Calculated properties

* MoReS₄, sheet: DFT-PBEsol workfunction 4.5 eV
* RuIn3 in P42/mnm, +1.5% uniaxial strain along [001]: HSE06@PBE theoretical band-gap energy 0.7 eV
* Ga₂InN₃ in Immm, orthorhombic, on the lattice of Sc2InN3: WC theoretical band-gap energy 0.0 eV
* FeCo₂Pd in P4mm, tetragonal: SevenNet-0 (machine-learned potential) lowest optical phonon frequency at Γ (imaginary shown as negative) 98.49 1/cm
* InAl₃O₆ in R3, rhombohedral: DFT-PBEsol hole effective mass (harmonic mean over directions) 2.058 m0, Hill shear modulus 116.6 GPa, Hill Young's modulus EH 296.1 GPa, C11 407.7 GPa, C12 160.4 GPa
* Cd₂SnGeO₆ in R3, rhombohedral, +1% biaxial strain in the (0001) plane, other dimensions held: HSE06@PBE theoretical smallest valence-to-conduction band gap at the same k-point 1.891 eV
* Hf₂S₃Te in P3m1, trigonal: PBE+D3(BJ) DOS near EF (about ±0.2 eV) 0.217 states/eV per atom
* Na₂Ti₂VO₇ in P2₁/m, monoclinic: PBE+U mean atomic volume 12 A^3/atom
* GeSi₂ in Imm2, orthorhombic, -0.8% biaxial strain in the (001) plane: GFN1-xTB (tight binding) (remark: without LO-TO splitting) top zone-centre optical mode 440 1/cm
* Sr₂HfTiO₆ in Amm2, orthorhombic, started as Amm2: SevenNet-0 (machine-learned potential) E_f -3.3 eV/atom
* Zn₆Se₅Te in P3m1, trigonal: revPBE (remark: doubtful: it includes the strain energy of another functional's geometry) E_f -0.6 eV/atom
* RuNbP2 in P3m1, at 6 GPa: DFT-PBE mean atomic volume 17 A^3/atom